Within DFT-r2SCAN, N on O's site in amorphous In-Ga-Zn oxide (In:Ga:Zn = 3:1:1) (at an O site originally bonded to In at 2.10 Å, In at 2.18 Å, In at 2.23 Å, In at 2.40 Å) (remark: a learned potential made the glass; not checked against measurements, and a related check on crystals missed; the RPA puts such levels lower in energy; one site in one model) is found to have a (+/-) level's depth below the conduction band minimum of 0.91 eV.

Within DFT-r2SCAN, an O atom (bonded to 3 In and 1 Zn; 3.45 Å from the defect) at interstitial H (charge +1; as a hydroxyl; nearest metals Zn at 2.2 Å, Zn at 2.3 Å, In at 2.7 Å, In at 2.7 Å and In at 2.8 Å) in amorphous In-Ga-Zn oxide (In:Ga:Zn = 4:1:1) (remark: such values missed their lab check; a learned potential made the glass; includes a lasting rearrangement of the glass) is found to have a nuclear quadrupole coupling constant C_Q of ¹⁷O of 1.86 MHz and a quadrupolar asymmetry of 0.69.

Within r²SCAN-D4//ωB97X-D3(BJ), the gas-phase oxidative addition Rh(C2H4)Cp + H2O → RhH(C2H4)Cp(OH) (remark: the same calculation in ωB97M-V missed its lab check on activation energies) is found to have an activation enthalpy ΔH‡ at 298 K for the singlet pathway from isolated reactants of 0.6 kJ/mol.

the splitting of the Ge-Ge bond by aqueous F⁻ in the GeHF2-GeH3 cluster representing germanium (3 additional explicit H₂O, etchant at 1 mol L⁻¹, associative reaction path) was studied in r²SCAN-D4/SMD//B3LYP-D4 (remark: this method missed its lab check; the change with temperature is unreliable; B3LYP-D4 and ωB97M-V disagree, so the saddle may be misplaced; ωB97M-V's barriers for Ge and SiGe are far above those from measured etch rates), where its log10(k_Eyring/s⁻¹) per bond at 80 °C with 1 mol/L etchant equals -5.6.